formula & space group & system & theory & closest iridium–sulfur distance, charge state +1 [Å] & Ir off-site displacement, q = +1 [Å] & closest iridium–sulfur distance, charge state 0 [Å] & Ir off-site displacement, q = 0 [Å] & closest iridium–germanium distance, charge state -1 [Å] & Ir off-site displacement, q = -1 [Å] \\
\hline
Ge$_4$Se$_3$S & P-1, triclinic & germanium-site iridium, an ordered alloy, on the 2i site with 1 S + 2 Se neighbours at a mean 2.53 Å & r²SCAN+rVV10 & 2.44 & 0.97 & 2.44 & 0.95 & 2.44 & 0.92 \\